Relaxed structures from a DFT study of interstitial H in amorphous In-Hf oxide (In:Hf = 5:1)

They can include metastable forms and reference structures, such as a clean host or a free molecule. Learned potentials proposed many of the starting structures, and made any amorphous part.

A periodic cell (HHf10In50O95, charge +1), relaxed in r2SCAN:
156
Lattice="12.6233 0 0 0 12.6233 0 0 0 12.6233" pbc="T T T"
O 3.013 0.13 0.063
O 11.823 7.255 0.105
O 9.923 5.284 0.222
In 7.538 8.857 0.164
O 2.441 4.168 0.313
O 3.41 7.094 0.274
O 3.947 10.09 0.255
In 7.868 5.567 0.452
In 1.359 7 0.542
O 10.805 10.237 0.51
In 11.57 12.233 0.504
In 3.111 2.219 0.646
In 10.226 3.037 0.675
O 5.62 5.019 0.75
Hf 6.178 2.908 0.919
In 7.746 12.172 1.04
In 2.133 10.94 1.091
O 1.107 1.821 1.161
O 8.261 3.186 1.335
In 0.606 3.872 1.318
O 1.103 9.022 1.338
O 9.077 7.821 1.357
O 6.113 8.109 1.686
O 8.173 10.278 1.683
O 5.698 11.712 1.744
O 10.963 1.174 1.799
In 4.671 6.49 1.824
O 4.675 1.754 1.88
In 10.513 6.264 2.044
O 0.419 11.623 2.136
O 11.291 4.045 2.237
O 0.986 5.779 2.206
Hf 9.938 9.421 2.289
In 4.933 9.773 2.283
O 8.272 5.771 2.545
O 6.254 3.4 2.929
O 3.306 10.927 2.903
O 8.21 0.149 2.955
In 0.495 0.865 2.987
O 11.317 7.975 2.994
In 4.409 0.18 3.211
O 3.376 7.355 3.246
In 0.344 9.485 3.255
In 8.182 3.916 3.451
In 7.415 7.48 3.517
O 11.037 10.551 3.586
In 10.02 0.695 3.695
O 0.637 2.824 3.81
O 5.664 6.171 3.905
O 2.423 0.723 3.993
O 3.084 4.281 3.966
Hf 1.951 6.027 4.015
O 8.646 9.161 4.007
O 10.476 5.609 4.186
O 5.774 9.111 4.185
In 7.702 11.134 4.173
Hf 11.554 3.911 4.34
O 9.668 2.71 4.367
In 5.214 4.086 4.579
O 5.808 12.123 4.628
O 11.839 0.417 4.723
O 0.962 7.842 4.713
Hf 2.362 2.631 4.999
O 0.413 5.158 5.014
Hf 4.554 7.568 5.037
O 4.366 2.188 5.109
In 11.633 7.052 5.147
O 0.677 10.41 5.162
O 9.45 11.933 5.288
O 7.39 4.093 5.452
O 7.895 6.951 5.619
O 3.07 6.374 5.714
Hf 11.169 10.85 5.671
In 1.904 11.961 5.702
O 3.7 9.23 5.842
O 10.871 8.814 5.932
In 5.297 10.549 5.964
O 7.392 10.445 6.208
O 11.39 3.334 6.274
In 8.675 8.783 6.289
O 1.426 1.246 6.385
In 5.362 0.988 6.465
In 8.787 2.709 6.465
In 1.763 8.808 6.542
O 3.829 12.148 6.455
O 7.348 1.154 6.642
O 5.168 4.627 6.704
In 11.82 1.267 6.775
O 2.225 3.614 6.837
O 5.533 7.252 6.823
Hf 6.93 5.643 6.877
O 11.829 6.246 7.129
O 12.181 11.827 7.198
In 8.544 12.148 7.347
O 9.857 1.236 7.496
In 0.213 4.404 7.468
O 9.833 10.421 7.464
In 3.391 5.35 7.581
O 2.218 10.702 7.635
O 8.694 4.446 7.729
O 5.676 11.516 7.933
O 2.756 7.562 8.075
O 9.201 7.641 8.097
O 0.313 8.903 8.108
O 4.093 1.384 8.316
In 2.074 1.939 8.336
In 10.26 5.785 8.348
O 0.038 2.337 8.415
In 10.894 8.845 8.494
In 4.741 8.177 8.563
Hf 3.746 11.746 8.612
O 1.67 5.233 8.831
In 0.504 10.949 8.848
O 6.784 5.798 8.984
O 6.667 8.87 8.996
In 1.064 7.246 9.436
O 1.888 12.508 9.434
O 7.068 2.275 9.522
O 11.594 4.571 9.52
O 8.268 11.919 9.567
O 4.151 9.991 9.685
In 7.993 4.151 9.756
O 4.209 4.282 9.816
In 6.414 10.76 9.781
O 11.545 7.284 9.86
In 7.947 7.469 9.877
In 5.024 2.188 10.042
O 11.489 10.253 10.109
O 9.332 5.753 10.291
O 4.368 7.117 10.324
In 12.093 2.728 10.371
O 4.959 12.558 10.35
O 1.773 2.459 10.496
In 8.048 1.01 10.844
In 2.345 4.483 10.843
In 9.617 10.818 10.904
O 1.494 8.631 11.009
In 5.442 5.532 11.124
O 8.86 8.957 11.07
O 9.749 2.321 11.189
H 10.342 1.528 11.282
Hf 11.301 5.801 11.324
O 0.906 5.925 11.307
In 1.402 0.475 11.38
O 11.957 0.872 11.354
In 3.553 8.668 11.438
O 7.086 4.142 11.622
O 6.99 7.007 11.779
O 6.7 10.694 11.876
O 4.735 2.669 12.015
In 12.352 9.267 12.019
O 0.682 11.237 12.097
O 11.948 3.854 12.171
O 9.351 12.415 12.188
In 4.981 11.988 12.366
O 6.801 1.062 12.555

A periodic cell (HHf10In50O95, charge +1), relaxed in HSE06:
156
Lattice="12.6233 0 0 0 12.6233 0 0 0 12.6233" pbc="T T T"
O 11.851 7.303 0.025
O 3.003 0.135 0.072
In 7.552 8.849 0.147
O 9.947 5.308 0.24
O 2.461 4.131 0.271
O 3.428 7.101 0.265
O 3.93 10.094 0.252
In 7.887 5.551 0.442
In 1.37 7.04 0.486
O 10.836 10.253 0.521
In 11.591 12.237 0.533
In 3.12 2.207 0.676
In 10.239 3.049 0.706
O 5.608 5.019 0.765
Hf 6.187 2.9 0.937
In 7.758 12.151 1.017
In 2.123 10.939 1.107
O 1.133 1.881 1.249
O 8.273 3.257 1.345
In 0.623 3.912 1.27
O 9.098 7.822 1.338
O 1.106 9.035 1.37
O 8.197 10.263 1.622
O 6.111 8.127 1.678
O 5.707 11.713 1.714
O 10.928 1.189 1.791
In 4.682 6.514 1.819
O 4.676 1.762 1.923
O 1.055 5.798 2.132
In 10.458 6.247 2.085
O 0.423 11.684 2.114
O 11.333 4.06 2.242
Hf 9.944 9.41 2.267
In 4.945 9.789 2.264
O 8.231 5.807 2.539
O 8.241 0.102 2.932
O 6.262 3.407 2.949
O 3.328 10.941 2.88
In 0.515 0.884 3.019
O 11.306 7.935 2.988
In 4.419 0.166 3.203
O 3.384 7.366 3.229
In 0.34 9.439 3.274
In 8.168 3.971 3.474
In 7.39 7.512 3.521
O 11.076 10.503 3.578
In 10.008 0.726 3.693
O 0.625 2.802 3.903
O 5.654 6.184 3.915
O 2.444 0.716 4.022
O 3.063 4.287 4.004
Hf 1.945 6.04 3.972
O 8.634 9.184 3.981
O 10.406 5.587 4.199
O 5.765 9.117 4.168
In 7.712 11.145 4.186
Hf 11.543 3.911 4.347
O 9.63 2.723 4.379
In 5.196 4.095 4.576
O 5.808 12.113 4.617
O 11.819 0.415 4.709
O 0.951 7.859 4.71
O 0.355 5.229 4.891
Hf 2.356 2.623 5.033
Hf 4.539 7.595 5.019
In 11.62 7.024 5.138
O 4.368 2.221 5.166
O 0.693 10.427 5.154
O 9.459 11.927 5.269
O 7.359 4.105 5.464
O 7.876 6.988 5.615
Hf 11.178 10.843 5.646
O 3.029 6.425 5.688
In 1.936 11.951 5.705
O 3.698 9.262 5.821
O 10.874 8.794 5.924
In 5.308 10.556 5.967
O 7.398 10.445 6.203
O 11.449 3.319 6.272
In 8.686 8.792 6.285
O 1.435 1.218 6.41
In 5.346 0.997 6.487
In 8.734 2.706 6.469
In 1.778 8.805 6.534
O 3.848 12.15 6.47
O 7.325 1.137 6.668
O 5.122 4.682 6.694
In 11.819 1.263 6.759
O 5.514 7.29 6.809
O 2.165 3.616 6.853
Hf 6.902 5.675 6.861
O 11.798 6.173 7.102
O 12.155 11.828 7.185
In 8.567 12.146 7.333
O 9.847 1.241 7.44
O 9.84 10.41 7.445
In 3.327 5.384 7.507
In 0.172 4.36 7.562
O 2.216 10.706 7.62
O 8.68 4.438 7.726
O 5.668 11.479 7.945
O 2.764 7.56 8.078
O 9.212 7.649 8.097
O 0.33 8.896 8.1
O 4.083 1.387 8.347
In 2.056 1.909 8.349
O 0.014 2.281 8.446
In 10.242 5.779 8.35
In 10.914 8.828 8.463
In 4.755 8.159 8.579
Hf 3.753 11.732 8.624
O 1.685 5.238 8.832
In 0.494 10.952 8.802
O 6.798 5.837 8.942
O 6.666 8.866 9.015
In 1.078 7.242 9.444
O 1.876 12.477 9.429
O 11.582 4.533 9.517
O 7.069 2.286 9.559
O 8.273 11.927 9.552
In 7.935 4.19 9.74
O 4.138 9.973 9.682
O 11.56 7.244 9.801
In 6.428 10.755 9.778
O 4.236 4.262 9.92
In 7.952 7.473 9.877
In 5.026 2.186 10.072
O 11.497 10.243 10.082
O 9.328 5.746 10.285
O 4.403 7.131 10.343
In 12.064 2.694 10.397
O 4.95 12.547 10.359
O 1.758 2.436 10.483
In 8.069 1.016 10.846
In 2.338 4.45 10.827
In 9.63 10.819 10.865
O 1.508 8.573 11.052
O 8.851 8.977 11.052
O 9.792 2.278 11.232
In 5.406 5.544 11.206
Hf 11.317 5.807 11.317
O 0.906 5.888 11.298
In 1.422 0.442 11.365
O 12 0.857 11.408
H 10.344 1.473 11.374
In 3.569 8.674 11.435
O 7.074 4.169 11.619
O 7.012 7 11.787
O 6.674 10.681 11.86
In 12.36 9.295 12.01
O 4.764 2.589 12.059
O 0.71 11.215 12.096
O 11.936 3.852 12.169
O 9.357 12.389 12.153
In 4.963 11.963 12.356
O 6.872 1.085 12.579

A periodic cell (HHf10In50O95, charge +1), relaxed in r2SCAN:
156
Lattice="12.6233 0 0 0 12.6233 0 0 0 12.6233" pbc="T T T"
O 11.811 7.329 0.051
O 2.398 4.15 0.166
O 9.912 5.334 0.236
In 7.516 8.872 0.171
O 3.935 10.153 0.234
O 3.41 7.161 0.304
In 7.845 5.588 0.465
In 1.357 7.06 0.497
O 10.78 10.245 0.509
In 10.236 3.029 0.592
In 11.515 12.261 0.563
In 3.129 2.265 0.657
O 5.62 5.017 0.787
Hf 6.203 2.92 0.91
In 2.106 11.006 1.023
In 7.73 12.191 1.025
O 8.292 3.203 1.346
In 0.588 3.935 1.251
O 1.094 9.072 1.311
O 1.198 1.951 1.355
O 9.029 7.817 1.356
O 6.088 8.142 1.684
O 8.168 10.309 1.732
O 5.676 11.738 1.736
In 4.671 6.506 1.819
O 10.932 1.214 1.876
O 4.685 1.753 1.873
In 10.45 6.215 2.086
O 0.413 11.676 2.1
O 1.04 5.804 2.166
O 11.306 4.045 2.258
Hf 9.932 9.392 2.266
In 4.892 9.8 2.274
O 8.255 5.771 2.574
O 6.279 3.371 2.945
O 3.264 10.974 2.857
O 8.144 0.188 2.954
In 0.469 0.89 3.017
O 11.306 7.924 2.969
In 4.369 0.204 3.226
In 0.384 9.501 3.228
O 3.382 7.367 3.267
In 8.199 3.906 3.47
In 7.388 7.484 3.53
O 11.072 10.501 3.542
In 9.955 0.72 3.705
O 5.645 6.17 3.909
O 0.593 2.798 3.956
O 3.058 4.273 3.982
Hf 1.953 6.052 4.002
O 8.651 9.132 4.009
O 2.373 0.728 4.105
In 7.663 11.105 4.111
O 10.442 5.576 4.236
O 5.759 9.11 4.179
Hf 11.532 3.888 4.384
O 9.683 2.723 4.473
In 5.221 4.088 4.573
O 5.771 12.113 4.615
O 11.801 0.386 4.704
O 0.962 7.849 4.687
Hf 2.34 2.662 5.033
O 0.402 5.187 5.026
O 4.349 2.201 5.1
In 11.61 7.09 5.075
Hf 4.552 7.564 5.063
O 0.701 10.404 5.124
O 9.415 11.894 5.231
O 7.382 4.094 5.468
Hf 11.141 10.83 5.607
O 3.064 6.357 5.722
O 7.837 6.949 5.653
O 3.692 9.238 5.832
In 1.836 11.986 5.785
O 10.847 8.82 5.909
In 5.27 10.569 5.96
O 7.367 10.433 6.177
In 8.656 8.775 6.29
O 11.594 3.305 6.384
In 5.318 1 6.466
O 1.349 1.297 6.53
In 8.672 2.691 6.521
In 1.744 8.858 6.534
O 3.796 12.171 6.479
O 7.3 1.114 6.621
In 11.791 1.231 6.705
O 5.189 4.594 6.718
O 2.224 3.631 6.897
Hf 6.938 5.62 6.939
O 5.485 7.2 6.88
O 11.783 6.382 7.075
O 12.22 11.774 7.067
In 0.305 4.653 7.34
In 8.475 12.092 7.309
O 9.808 1.185 7.413
O 9.82 10.426 7.439
In 3.476 5.401 7.619
O 2.198 10.746 7.67
O 8.7 4.428 7.763
O 5.678 11.508 7.931
O 9.194 7.634 8.094
O 2.771 7.661 8.061
O 0.317 8.979 8.115
O 4.123 1.401 8.329
In 2.114 1.968 8.349
In 10.283 5.769 8.325
In 10.904 8.839 8.446
In 4.75 8.233 8.58
Hf 3.755 11.76 8.638
H 11.02 0.877 8.834
O 1.701 5.369 8.774
In 0.451 11.068 8.837
O 11.96 1.128 8.944
O 6.681 8.897 9.032
O 6.823 5.757 9.053
O 11.69 4.44 9.273
In 1.103 7.353 9.436
O 1.931 12.565 9.449
O 7.123 2.263 9.503
O 8.301 11.944 9.571
O 4.159 10.014 9.713
O 4.16 4.259 9.763
O 11.582 7.265 9.791
In 6.437 10.806 9.806
In 8.193 4.062 9.892
In 7.967 7.464 9.886
In 5.118 2.188 10.037
O 11.465 10.281 10.079
O 1.46 2.564 10.225
O 9.423 5.782 10.289
O 4.348 7.112 10.307
O 4.981 12.56 10.348
In 11.727 2.67 10.391
In 2.249 4.486 10.732
In 8.223 1.086 10.858
In 9.601 10.818 10.921
O 9.613 2.683 11.011
In 5.479 5.515 11.013
O 1.518 8.648 11.065
O 8.862 8.954 11.095
In 1.312 0.566 11.343
Hf 11.326 5.872 11.336
O 0.896 5.977 11.27
In 3.589 8.686 11.448
O 7.049 4.158 11.639
O 12.013 1.121 11.79
O 6.979 7.018 11.775
O 6.717 10.723 11.905
O 4.749 2.657 12.001
In 12.348 9.335 11.992
O 0.646 11.283 12.033
O 11.929 3.957 12.125
O 9.385 12.442 12.203
In 4.966 12.051 12.369
O 6.853 1.102 12.525
O 2.961 0.209 12.612

A periodic cell (HHf10In50O95, charge +1), relaxed in HSE06:
156
Lattice="12.6233 0 0 0 12.6233 0 0 0 12.6233" pbc="T T T"
O 11.838 7.356 0.008
O 2.395 4.106 0.138
O 9.916 5.357 0.25
In 7.527 8.868 0.156
O 3.912 10.142 0.236
O 3.404 7.168 0.309
In 7.838 5.579 0.474
In 1.357 7.071 0.482
O 10.815 10.261 0.514
In 10.22 3.061 0.617
In 11.523 12.277 0.563
In 3.13 2.247 0.668
O 5.644 5.008 0.838
Hf 6.199 2.92 0.943
In 2.092 10.999 1.042
In 7.732 12.174 1.007
In 0.594 3.944 1.229
O 9.048 7.82 1.343
O 1.096 9.074 1.342
O 1.215 1.984 1.407
O 8.284 3.276 1.36
O 6.085 8.153 1.68
O 8.189 10.294 1.657
O 5.677 11.738 1.706
O 10.886 1.235 1.842
In 4.678 6.519 1.803
O 4.668 1.772 1.917
O 1.077 5.799 2.134
In 10.413 6.212 2.111
O 0.408 11.726 2.077
Hf 9.934 9.391 2.243
O 11.326 4.06 2.263
In 4.906 9.81 2.261
O 8.232 5.808 2.586
O 3.287 10.983 2.839
O 8.177 0.135 2.935
In 0.494 0.898 3.034
O 6.292 3.345 2.994
O 11.296 7.903 2.966
In 4.382 0.189 3.211
In 0.37 9.454 3.246
O 3.391 7.343 3.261
In 8.184 3.955 3.497
In 7.367 7.509 3.544
O 11.097 10.471 3.537
In 9.952 0.747 3.689
O 5.65 6.173 3.933
O 0.588 2.783 4
O 3.053 4.273 4.016
Hf 1.946 6.043 3.988
O 8.63 9.162 3.983
O 2.397 0.722 4.119
In 7.681 11.124 4.141
O 10.414 5.569 4.241
O 5.744 9.107 4.17
Hf 11.529 3.89 4.383
O 9.656 2.734 4.468
In 5.212 4.093 4.585
O 5.772 12.103 4.604
O 11.788 0.396 4.679
O 0.951 7.849 4.69
O 0.376 5.206 4.987
Hf 2.341 2.652 5.054
In 11.602 7.071 5.077
Hf 4.544 7.569 5.053
O 0.717 10.412 5.115
O 4.35 2.23 5.169
O 9.431 11.901 5.223
O 7.375 4.111 5.498
Hf 11.149 10.823 5.587
O 3.037 6.386 5.715
O 7.83 6.98 5.664
O 3.7 9.249 5.834
In 1.867 11.974 5.78
O 10.842 8.807 5.895
In 5.279 10.57 5.959
O 7.375 10.44 6.181
In 8.666 8.785 6.291
O 11.605 3.298 6.376
In 5.314 1.001 6.489
O 1.359 1.271 6.537
In 8.65 2.692 6.525
In 1.76 8.851 6.53
O 3.814 12.168 6.489
O 7.289 1.105 6.654
In 11.799 1.23 6.675
O 5.163 4.636 6.723
O 2.184 3.625 6.911
Hf 6.922 5.644 6.944
O 5.476 7.226 6.879
O 11.753 6.333 7.061
O 12.201 11.781 7.055
In 8.507 12.097 7.304
O 9.808 1.192 7.374
In 0.275 4.629 7.379
O 9.827 10.412 7.427
In 3.432 5.42 7.577
O 2.195 10.744 7.65
O 8.692 4.416 7.784
O 5.662 11.463 7.942
O 9.204 7.639 8.102
O 2.771 7.655 8.067
O 0.322 8.964 8.096
In 2.115 1.948 8.348
In 10.27 5.763 8.335
O 4.122 1.393 8.356
In 10.917 8.825 8.432
In 4.75 8.23 8.59
Hf 3.756 11.744 8.647
H 10.968 0.997 8.76
O 1.704 5.368 8.772
In 0.442 11.053 8.793
O 11.913 1.197 8.91
O 6.83 5.777 9.051
O 6.673 8.885 9.053
O 11.679 4.431 9.287
In 1.106 7.343 9.441
O 1.903 12.54 9.429
O 7.121 2.263 9.546
O 8.302 11.946 9.559
O 4.138 9.998 9.715
O 4.172 4.24 9.813
O 11.593 7.246 9.765
In 6.45 10.797 9.799
In 8.205 4.054 9.909
In 7.979 7.473 9.891
In 5.119 2.183 10.066
O 11.477 10.274 10.057
O 1.471 2.547 10.21
O 9.425 5.781 10.291
O 4.366 7.124 10.318
In 11.733 2.662 10.415
O 4.969 12.547 10.355
In 2.254 4.466 10.725
In 8.232 1.084 10.874
In 9.619 10.824 10.883
O 9.615 2.679 11.032
In 5.51 5.529 10.959
O 1.52 8.614 11.077
O 8.855 8.982 11.077
In 1.332 0.526 11.323
O 0.9 5.95 11.269
Hf 11.335 5.875 11.334
In 3.584 8.681 11.451
O 7.037 4.191 11.626
O 12.058 1.094 11.773
O 7.001 7.018 11.781
O 6.683 10.708 11.886
O 4.769 2.602 12.037
In 12.36 9.35 11.99
O 0.673 11.261 12.034
O 11.91 3.95 12.136
O 9.39 12.417 12.173
In 4.941 12.004 12.353
O 2.955 0.205 12.616
O 6.912 1.128 12.559

A periodic cell (HHf10In50O95, charge -1), relaxed in r2SCAN:
156
Lattice="12.6233 0 0 0 12.6233 0 0 0 12.6233" pbc="T T T"
O 11.779 7.246 0.109
O 9.884 5.287 0.232
O 3.446 7.077 0.239
In 7.48 8.855 0.188
O 2.427 4.165 0.276
O 3.945 10.081 0.269
In 3.047 2.173 0.45
In 7.813 5.563 0.467
In 1.369 7.019 0.47
O 10.773 10.268 0.545
In 11.566 12.296 0.476
In 10.188 3.038 0.605
Hf 6.133 2.902 0.922
O 5.695 4.974 0.951
In 2.13 10.96 1.125
In 7.73 12.217 1.053
O 1.107 1.846 1.208
In 0.589 3.886 1.249
O 8.244 3.13 1.314
O 9.011 7.812 1.44
O 1.107 9.025 1.359
O 6.111 8.118 1.747
O 8.149 10.3 1.65
O 5.686 11.752 1.733
O 10.976 1.194 1.799
O 4.578 1.765 1.798
In 4.671 6.503 1.799
In 10.517 6.28 2.03
O 11.303 4.049 2.215
O 1.044 5.797 2.169
O 0.433 11.606 2.234
Hf 9.908 9.45 2.294
In 4.945 9.812 2.305
O 8.287 5.696 2.562
O 3.327 10.967 2.932
O 8.268 0.15 2.961
In 0.517 0.885 2.995
O 6.278 3.197 3
O 11.31 8.022 2.984
In 4.421 0.259 3.227
In 0.31 9.534 3.243
O 3.439 7.357 3.277
In 8.189 3.823 3.433
In 7.477 7.411 3.523
O 10.948 10.611 3.598
In 10.085 0.673 3.703
O 0.644 2.83 3.861
O 2.419 0.735 4.01
O 3.111 4.303 3.998
Hf 1.974 6.038 3.997
O 5.724 6.139 3.979
O 8.589 9.168 4.008
O 10.501 5.639 4.163
O 5.67 9.142 4.232
In 7.755 11.18 4.216
Hf 11.571 3.93 4.324
O 9.718 2.695 4.367
In 5.248 4.046 4.58
O 5.859 12.154 4.597
O 1 7.869 4.708
O 11.882 0.412 4.764
Hf 2.373 2.643 5.011
O 0.414 5.202 4.96
O 4.379 2.145 5.066
Hf 4.62 7.518 5.072
In 11.665 7.063 5.15
O 0.652 10.42 5.15
O 9.478 11.987 5.344
O 7.449 4.062 5.459
O 3.07 6.405 5.734
O 7.914 6.928 5.657
Hf 11.179 10.85 5.697
In 1.883 11.99 5.702
O 10.846 8.82 5.882
In 5.33 10.593 5.94
O 7.422 10.452 6.218
O 11.421 3.317 6.271
In 8.678 8.777 6.299
O 3.941 9.086 6.276
O 1.44 1.286 6.402
O 3.862 12.167 6.381
In 5.43 1.021 6.477
In 8.871 2.715 6.488
In 1.802 8.769 6.548
O 7.436 1.159 6.596
O 5.184 4.53 6.706
In 11.884 1.268 6.829
O 2.221 3.649 6.835
Hf 6.948 5.559 6.908
O 5.55 7.09 6.873
O 11.794 6.203 7.104
O 12.199 11.818 7.233
In 8.582 12.171 7.399
O 9.86 10.431 7.464
O 2.231 10.695 7.484
O 9.923 1.264 7.607
In 0.16 4.377 7.557
In 3.414 5.343 7.614
O 8.719 4.424 7.774
O 5.732 11.619 7.893
O 2.696 7.511 8.12
O 9.191 7.691 8.127
O 0.278 8.847 8.056
O 4.198 1.451 8.218
In 2.151 2.033 8.355
In 10.228 5.837 8.36
In 4.688 8.279 8.424
O 0.07 2.338 8.523
Hf 3.752 11.777 8.526
In 10.879 8.88 8.571
O 1.633 5.203 8.85
In 0.571 10.898 8.81
O 6.652 8.91 8.938
O 6.825 5.737 9.028
O 2.018 0.066 9.173
O 7.047 2.268 9.529
O 11.495 4.53 9.491
In 1.039 7.224 9.459
O 4.13 10.033 9.617
O 8.283 11.925 9.599
O 4.157 4.34 9.71
O 11.551 7.243 9.847
In 6.397 10.802 9.753
In 8.163 4.052 9.882
In 7.891 7.491 9.881
In 5.007 2.182 10.021
O 4.438 7.215 10.238
O 11.366 10.173 10.208
In 11.578 2.572 10.295
O 9.32 5.833 10.32
H 1.436 10.562 10.263
O 4.926 12.553 10.316
O 2.176 2.328 10.55
In 8.143 1.069 10.85
In 2.281 4.409 10.81
In 5.496 5.555 10.88
O 9.543 2.651 10.999
In 9.558 10.809 11.004
In 1.416 0.329 11.15
O 8.786 8.945 11.12
O 1.494 8.416 11.207
O 12.014 0.803 11.27
O 0.827 5.827 11.318
Hf 11.277 5.769 11.329
In 3.586 8.676 11.414
O 7.002 4.204 11.621
O 6.926 7.017 11.802
O 6.662 10.688 11.854
O 4.753 2.726 11.981
In 12.331 9.296 12.038
O 11.889 3.771 12.114
O 0.626 11.265 12.232
O 9.359 12.479 12.226
In 4.972 11.997 12.342
O 6.784 1.062 12.521
O 2.969 0.074 12.592

A periodic cell (HHf10In50O95, charge -1), relaxed in HSE06:
156
Lattice="12.6233 0 0 0 12.6233 0 0 0 12.6233" pbc="T T T"
O 11.802 7.306 0.035
O 3.425 7.098 0.232
In 7.475 8.846 0.176
O 2.436 4.135 0.253
O 9.892 5.318 0.252
O 3.923 10.081 0.257
In 3.058 2.166 0.49
In 7.809 5.553 0.469
In 1.354 7.05 0.454
O 10.799 10.282 0.547
In 11.583 12.297 0.498
In 10.193 3.056 0.633
Hf 6.136 2.897 0.949
O 5.716 4.963 1.011
In 7.731 12.198 1.04
In 2.117 10.961 1.124
In 0.599 3.909 1.229
O 1.13 1.888 1.27
O 8.25 3.192 1.324
O 9.009 7.81 1.43
O 1.111 9.041 1.377
O 8.168 10.286 1.591
O 6.095 8.126 1.737
O 5.686 11.739 1.707
O 10.946 1.208 1.785
O 4.581 1.767 1.839
In 4.667 6.516 1.754
O 1.089 5.801 2.128
In 10.455 6.26 2.08
O 11.326 4.06 2.227
O 0.428 11.649 2.209
Hf 9.91 9.435 2.267
In 4.944 9.815 2.294
O 8.263 5.723 2.576
O 8.294 0.103 2.942
O 3.335 10.974 2.902
In 0.535 0.894 3.02
O 6.292 3.181 3.037
O 11.303 7.988 2.962
In 4.425 0.233 3.217
In 0.3 9.517 3.244
O 3.467 7.327 3.261
In 8.174 3.863 3.458
In 7.45 7.433 3.536
O 10.98 10.562 3.587
In 10.072 0.706 3.697
O 0.64 2.815 3.917
O 2.438 0.727 4.031
O 3.102 4.297 4.026
Hf 1.98 6.039 3.974
O 5.743 6.136 4.032
O 8.575 9.184 3.978
O 10.469 5.626 4.189
O 5.658 9.135 4.218
In 7.763 11.184 4.227
Hf 11.57 3.928 4.338
O 9.689 2.709 4.379
In 5.236 4.048 4.588
O 5.855 12.128 4.58
O 11.861 0.417 4.746
O 0.999 7.881 4.702
O 0.391 5.238 4.891
Hf 2.373 2.633 5.039
O 4.382 2.167 5.12
In 11.667 7.047 5.148
Hf 4.618 7.517 5.07
O 0.667 10.441 5.127
O 9.484 11.978 5.32
O 7.439 4.068 5.483
O 3.051 6.423 5.724
O 7.911 6.956 5.664
Hf 11.188 10.846 5.669
In 1.906 11.983 5.708
O 10.848 8.807 5.863
In 5.341 10.587 5.942
O 7.429 10.444 6.212
O 11.468 3.304 6.273
In 8.697 8.782 6.291
O 3.943 9.096 6.266
O 1.444 1.263 6.422
O 3.879 12.16 6.391
In 5.415 1.019 6.498
In 8.826 2.708 6.498
In 1.816 8.761 6.54
O 7.413 1.137 6.62
O 5.162 4.569 6.709
In 11.883 1.266 6.819
O 2.192 3.638 6.857
Hf 6.937 5.582 6.903
O 5.547 7.115 6.877
O 11.776 6.148 7.083
O 12.19 11.818 7.216
O 9.87 10.423 7.439
In 8.604 12.163 7.387
O 9.913 1.259 7.55
O 2.235 10.695 7.471
In 0.141 4.348 7.615
In 3.379 5.346 7.582
O 8.717 4.416 7.788
O 5.727 11.581 7.903
O 0.282 8.841 8.028
O 2.7 7.508 8.114
O 9.206 7.697 8.129
O 4.197 1.447 8.243
In 2.139 2.008 8.367
In 10.227 5.834 8.363
In 4.688 8.28 8.43
O 0.051 2.306 8.543
Hf 3.764 11.768 8.538
In 10.893 8.875 8.552
In 0.574 10.897 8.766
O 1.64 5.209 8.852
O 6.845 5.757 9.018
O 6.642 8.9 8.966
O 2.028 0.047 9.193
O 11.492 4.517 9.5
In 1.048 7.224 9.454
O 7.048 2.276 9.567
O 4.112 10.023 9.617
O 8.286 11.929 9.589
O 4.168 4.33 9.741
O 11.566 7.219 9.8
In 6.411 10.796 9.751
In 8.178 4.05 9.896
In 7.911 7.5 9.882
In 5.01 2.182 10.042
O 4.442 7.226 10.24
O 11.332 10.152 10.196
In 11.588 2.576 10.33
O 9.33 5.834 10.318
H 1.343 10.561 10.253
O 4.932 12.543 10.322
O 2.156 2.335 10.525
In 2.294 4.404 10.809
In 5.525 5.575 10.811
In 8.149 1.067 10.862
O 9.548 2.648 11.003
In 9.551 10.807 10.995
O 8.765 8.961 11.116
In 1.422 0.332 11.151
O 1.499 8.425 11.185
O 12.043 0.832 11.326
O 0.839 5.82 11.319
Hf 11.29 5.791 11.33
In 3.579 8.678 11.406
O 6.987 4.237 11.607
O 6.937 7.012 11.803
O 6.634 10.675 11.84
O 4.764 2.672 12.011
In 12.333 9.324 12
O 11.875 3.788 12.13
O 0.638 11.266 12.222
O 9.352 12.46 12.205
In 4.952 11.967 12.331
O 2.964 0.086 12.597
O 6.829 1.08 12.551
